First-principles data

When the second transition state in the aqueous cleavage of the Ge-Cl bond of Ge(OH)3-Cl by HF (3 further explicit waters, etchant at 1 mol/L, associative path; at this point: H transfer) is calculated with ωB97M-V/SMD//B3LYP-D4, the Ge-Cl Wiberg bond order (bond to the leaving group) is 0.80, the intrinsic atomic orbital charge on the central Ge is 1.63 e and the intrinsic atomic orbital charge on the leaving Cl is -0.38 e.